film of tetragonal TiGa3(001) on tetragonal Cu2ZnGeTe4(001) by r²SCAN+rVV10 → shortest distance across 2.54 Å, interface dipole -0.85 eV
interface of aluminum arsenide with GaAsSb (6.25% Sb) (substrate: AlAs(001)) by HSE06 with spin–orbit coupling → electron barrier from the first layer into the second -0.179 eV, hole barrier from the first layer into the second -0.696 eV, calculated first layer's gap 1.992 eV, calculated second layer's gap 1.117 eV
film of tetragonal copper dialuminide (211) on rhombohedral RbNdO2(10-14) by r²SCAN+rVV10 (remark: this method failed a lab check: work of separation) → work of separation 1.03 J/m²
gallium arsenide (110) covered by MoNi4 by r²SCAN with HSE06 band edges (remark: this method failed its lab check) → electron barrier 0.61 eV, hole barrier 0.62 eV
interface of InGaP (68.75% In) with In0.3125Ga0.6875As0.1875P0.8125 (substrate: GaAs(001)) by HSE06 with spin–orbit coupling → electron barrier from the first layer into the second 0.180 eV, hole barrier from the first layer into the second -0.060 eV, calculated first layer's gap 1.670 eV, calculated second layer's gap 1.790 eV
film of indium on zirconia by DFT-r2SCAN (remark: a learned potential made the glass; this method failed a lab check: effective work function on HfO₂) → effective work function 4.005 eV
Y0.9Nb0.1O1.6/gallium nitride interface by dielectric-dependent PBE0 (remark: a learned potential made the glass) → calculated insulator gap 5.696 eV
tungsten(110) [Im-3m]/cubic gallium antimonide (110) Schottky contact by r²SCAN+rVV10 with HSE06 band edges (remark: this method failed a lab check: a barrier's change between two metals on one substrate) → electron barrier 0.19 eV, hole barrier 0.42 eV
film of cubic ruthenium aluminide (111) on rhombohedral yttrium oxyfluoride (0001) by r²SCAN+rVV10 → shortest distance across 2.49 Å, interface dipole 0.70 eV
In0.875Al0.125As/Al0.0625Ga0.9375Sb on In0.125Ga0.875Sb(001) by HSE06 with spin–orbit coupling → electron barrier from the first layer into the second 0.712 eV, hole barrier from the first layer into the second -0.533 eV, calculated first layer's gap 0.356 eV, calculated second layer's gap 0.535 eV
Pt in place of Mo at the interface of MoSi2(110) on Si(111), 1.95×10¹⁴ per cm² by DFT-HSE06 (remark: another sort of site lies lower; a nearly equal site gives another shift; this method puts another site lower; a lone dopant may differ; an idealized interface; the same calculation in r2SCAN failed its lab check) → electron barrier 0.33 eV, hole barrier 0.82 eV
SiGe(110) covered by Pt3Pb by r²SCAN with HSE06 band edges (remark: this method failed its lab check) → electron barrier 0.92 eV, hole barrier 0.11 eV